DFT results

CuZrP2 (P4/nmm) by DFT (r2SCAN) => average DOS within approximately ±0.4 eV of the Fermi level 0.269 states/eV per atom
NiAg2Al4 (I4mm), neutral Ni-on-Ag antisite (site 2 of 2), 35-atom cell by DFT (PBEsol) => average DOS within approximately ±0.4 eV of the Fermi level 0.396 states/eV per atom